{"compound": "Co3Ti4", "space_group": "R-3", "system": "neutral vacant Ti site (next to 7 Co and 7 Ti), supercell of 28 atoms", "method": "DFT-PBEsol", "mean outward NN displacement Δr around the defect [angstrom]": -0.188, "maximum host-atom displacement [angstrom]": 2.415}